Simulation summary

DFT-LDA predicts that cubic TiH2 (remark: doubtful: the average over energy may be far from the value at the Fermi level itself, and can even change the other way) has a density of states within about 0.2 eV of the Fermi level of 0.556 states/eV per atom.

GGA-PBEsol gives Zr4PtZn in C2/m a density of states within about 0.2 eV of the Fermi level of 0.700 states/eV per atom.

rev-vdW-DF2 predicts that ReTe2 (rhenium telluride) in #160 has a density of states within about 0.2 eV of the Fermi level of 0.813 states/eV per atom and a mean Fermi velocity of 2.537 10⁵ m/s.

DFT-LDA predicts that ScSbSeTe2 in #160 (-3% biaxial strain in the (0001) plane, other dimensions held) (remark: doubtful) has a density of states within about 0.2 eV of the Fermi level of 0.049 states/eV per atom.

DFT-LDA gives beta1-NiZn a density of states within about 0.2 eV of the Fermi level of 0.278 states/eV per atom and a mean Fermi velocity of 8.133 10⁵ m/s.

GGA-PBE predicts that Ni3In3Sb2 (nickel indium antimonide) in #25 (on the lattice of Ag3In3Sb2) has a density of states within about 0.2 eV of the Fermi level of 0.822 states/eV per atom.

GGA-PBEsol gives ordered Hf1.5Ti1.5C2 in #156 (at 8 GPa) a density of states within about 0.2 eV of the Fermi level of 0.395 states/eV per atom.

r²SCAN gives beta-tin Ge a density of states within about 0.2 eV of the Fermi level of 0.361 states/eV per atom and a mean Fermi velocity of 14.30 10⁵ m/s.